With GFN1-xTB (tight binding), we obtain for h-BN (P63/mmc) (+3.6% uniaxial strain along [1-100]) a total energy per atom referenced to zero strain of 27.40 meV atom⁻¹ and a σ (uniaxial, tension positive) of 26.22 GPa.
With LAK, we obtain for Ti3Ge3S2O2 (C2) a mean density of states in a window of roughly ±0.2 eV centred on EF of 0.578 states/eV per atom.
With PET-MAD-S 1.6 (machine-learned potential), we obtain for a 2D sheet of GeSb2Te4 (both in-plane lattice constants changed by -0.75%) a total energy per atom referenced to zero strain of 0.714 meV atom⁻¹ and a mean normal membrane stress (tension positive) of -0.698 N/m.
With PBE, we obtain for AgNa2O2Tl (I4mm) a frequency of the lowest Γ-point optical mode (negative values denote imaginary frequencies) of 39.46 cm-1.
Calculations on AlCl3 (C2/m) (biaxial ε∥ = +1.2%, (001) plane) with LDA yield a hole eff. mass (directional harmonic avg.) of 1.550 m_0.
With PBE, we obtain for ordered Sn0.4Si0.6 (Imm2) a longest center-to-vertex distance in the Sn coordination polyhedron of 2.794 Å.
With PBEsol, we obtain for MgTe3Zn2 (Imm2) a frequency of the lowest Γ-point optical mode (negative values denote imaginary frequencies) of 48.84 cm-1, a mean high-frequency relative permittivity of 7.694 and a direction-averaged n(0) of 2.774.
With PET-OMat-S (machine-learned potential), we obtain for ordered In3.5Al0.5N3Sb (Pm) a Voigt–Reuss–Hill shear modulus of 24.93 GPa, a polycrystalline Young's modulus (Hill) of 62.23 GPa, a Poisson's ratio from the Hill-averaged bulk and shear moduli of 0.248, a longitudinal wave speed cL in a polycrystal of 3.530 km/s, a shear sound speed (polycrystalline) of 2.043 km/s and a Debye temperature ΘD from the average sound velocity of 248.2 K.
With MACE-MPA-0 (machine-learned potential), we obtain for SrBaHf2O6 (P4/mmm) a volume of 14.5 A^3/atom.
With PBE+D3(BJ), we obtain for ordered W0.25Mo0.75Se2 (P-6m2) (+4.5% [0001]/[11-20] shear strain) (remark: without LO-TO splitting) a highest Γ-point phonon frequency of 350 cm-1.
Calculations on CdClS2Sc (P2/m) with LDA yield a frequency of the lowest Γ-point optical mode (negative values denote imaginary frequencies) of -156.0 cm-1.
With CHGNet 0.3.0 (machine-learned potential), we obtain for ordered Zr0.5Ti0.5CoSi2 (Pm) (biaxial ε∥ = +1%, (100) plane) a total energy per atom referenced to zero strain of 1.185 meV atom⁻¹ and an average in-plane normal stress (+ tensile, − compressive) of 1.149 GPa.